Simulation summary

Formula & Space group & Method & Compression modulus [GPa] \\
\hline
Sc4Co2Cu & R-3m & MACE-MPA-0 (machine-learned potential) & 82 \\